{"formula": "adsorbed HCOOH → adsorbed HCOO + adsorbed H on Ru(10-15) bearing 2.4 Me-amd ligands per nm²", "case": "1.69 nm² cell, Me-amd: N,N'-dimethylacetamidinate", "xc": "rev-vdW-DF2", "remark": "this method missed its lab check on clean surfaces' barriers; the clean surface's cell may differ in width", "energy of the transition state less that on the clean surface, both relative to the gas [eV]": 0.29}
{"formula": "reaction RhCp(CO)2* → Rh(CO)2* + (Cp)* on Rh(111) precovered with 5.7 CO per nm²", "case": "supercell area of 1.57 nm²", "xc": "RPBE//rev-vdW-DF2", "remark": "DFT didn't follow the whole path; the clean surface's value is doubtful", "energy of the transition state less that on the clean surface, both relative to the gas [eV]": 0.60}
{"formula": "reaction N2H4* → 2 NH2* on Ir(211) precovered with 1.6 (MeCp) per nm²", "case": "supercell area of 1.82 nm²", "xc": "rev-vdW-DF2", "remark": "this method missed its lab check on clean surfaces' barriers; the clean surface's cell may differ in width", "energy of the transition state less that on the clean surface, both relative to the gas [eV]": 0.43}
{"formula": "the reaction Mo(PhEt)2* → Mo(cyclo[C(CHCH3)CHCHCHCHCH])(PhEt)* + H* on Mo(110) precovered with 9.1 CO per nm²", "case": "1.75 nm² cell, PhEt: ethylbenzene", "xc": "optB88-vdW//rev-vdW-DF2", "remark": "the same calculation in rev-vdW-DF2 missed its lab check on clean surfaces' barriers; it binds differently on the clean surface", "energy of the transition state less that on the clean surface, both relative to the gas [eV]": 0.34}